First-principles data

Task: estimate the mBEEF result for Cu substituting for Mg (site 2 of 5) in Mg15Sb [P-6m2] (1 in 45).
Answer: electronic DOS in a window of about ±0.4 eV centered on the Fermi energy 0.361 states/eV per atom

Q: What does mTASK give for a (001) film of WAl (about 12 Å thick ({100} on the underlying cubic axes))?
A: The work function Φ is 3.12 eV.

Task: estimate the DFT (r2SCAN) result for Ag2GeSiS4 [Pmn21].
Answer: ΔHf -0.40 eV atom⁻¹

Task: estimate the SevenNet-l3i5 (machine-learned potential) result for a neutral interstitial hydrogen atom (H_i) in BaTiN2 [#129] (32-atom cell, from the pure elements).
Answer: defect formation energy 0.22 eV

Task: estimate the HISS+SOC result for the (001) facet of rock-salt SrPo (6.8 Å film) (remark: doubtful: it includes the strain energy of another functional's geometry).
Answer: γ_surf 0.27 J/m2

Q: What does DFT-PBEsol give for Au4Ag4Sn [#139] (remark: without LO-TO splitting)?
A: The highest Γ-point phonon frequency is 148 cm⁻¹.

Task: estimate the MACE-MPA-0 (machine-learned potential) result for VCr4Ir5 [P4/mmm].
Answer: VRH shear modulus G 159.5 GPa, Hill Young's modulus EH 397.5 GPa, c11 488.0 GPa, c12 88.45 GPa, c13 184.4 GPa and c33 464.9 GPa

Q: What does vdW-DF2 give for a neutral interstitial copper atom (Cu_i) in GaAl6P7 [#146] (28-atom cell, from the pure elements)?
A: The defect formation energy is 2.72 eV.

Q: What does MACE-MPA-0 (machine-learned potential) give for NbMoN [#156]?
A: The ΔHf is -0.50 eV atom⁻¹.

Q: What does PET-MAD-S 1.6 (machine-learned potential) give for Y2Pd5PtSi [Cm]?
A: The VRH shear modulus G is 43.72 GPa, the Hill Young's modulus EH is 118.7 GPa, the ω_max(Γ) of the simulation cell is 442.4 cm⁻¹, the Poisson's ratio from the Hill-averaged bulk and shear moduli is 0.357, the polycrystalline P-wave velocity is 4.485 km/s and the speed of sound (shear waves, polycrystal) is 2.114 km/s.

Q: What does hybrid DFT (HSE06) give for Te substituting for S (site 1 of 6) in NaNbS6 [Cc] (1 in 24)?
A: The calculated maximum bandgap in the neighbourhood of the Fermi energy is 2.426 eV and the calculated ε(lowest unoccupied) − ε(highest occupied) is 2.426 eV.

Task: estimate the SevenNet-0 (machine-learned potential) result for Cu2SnTe2S [#9].
Answer: ΔHf -0.21 eV atom⁻¹